Computed values

* Lu3CuS3Te2 in P-62m, +3% biaxial strain in the (10-10) plane: PBE theoretical band gap 1.4 eV